DFT results

1. calcium carbide CaC in No. 12: r2SCAN+rVV10 ε_2 at 3 eV excluding the intraband (Drude) term 1.4, ε_2 at 5 eV excluding the intraband (Drude) term 2.8
2. Mg7Ga intermetallic in No. 139: DFT-r2SCAN ε_2 at 3 eV excluding the intraband (Drude) term 3.8, ε_2 at 5 eV excluding the intraband (Drude) term 0.77
3. NbCoNi4 intermetallic in No. 216: DFT-r2SCAN ε_2 at 0.5 eV excluding the intraband (Drude) term 129, ε_2 at 0.75 eV excluding the intraband (Drude) term 110, ε_2 at 1 eV excluding the intraband (Drude) term 67, ε_2 at 1.25 eV excluding the intraband (Drude) term 42, ε_2 at 1.5 eV excluding the intraband (Drude) term 43, ε_2 at 2 eV excluding the intraband (Drude) term 25
4. Sr3Ir3Ga8 intermetallic in No. 71: DFT-r2SCAN ε_2 at 0.5 eV excluding the intraband (Drude) term 62, ε_2 at 0.75 eV excluding the intraband (Drude) term 41, ε_2 at 1 eV excluding the intraband (Drude) term 30, ε_2 at 1.25 eV excluding the intraband (Drude) term 24, ε_2 at 1.5 eV excluding the intraband (Drude) term 21, ε_2 at 2 eV excluding the intraband (Drude) term 16
5. La2Ag6Al3 intermetallic in No. 189: DFT-r2SCAN ε_2 at 3 eV excluding the intraband (Drude) term 7.2, ε_2 at 5 eV excluding the intraband (Drude) term 7.3
6. Sc6P2S3 in No. 12: DFT-r2SCAN ε_2 at 3 eV excluding the intraband (Drude) term 5.5, ε_2 at 5 eV excluding the intraband (Drude) term 6.4
7. TiSb3S8 in No. 166: r2SCAN+rVV10 ε_2 at 0.5 eV excluding the intraband (Drude) term 24, ε_2 at 0.75 eV excluding the intraband (Drude) term 11, ε_2 at 1 eV excluding the intraband (Drude) term 7.1, ε_2 at 1.25 eV excluding the intraband (Drude) term 0.86, ε_2 at 1.5 eV excluding the intraband (Drude) term 2.3, ε_2 at 2 eV excluding the intraband (Drude) term 3.1
8. SrLaPd4 intermetallic in No. 216: DFT-r2SCAN ε_2 at 3 eV excluding the intraband (Drude) term 18, ε_2 at 5 eV excluding the intraband (Drude) term 7.4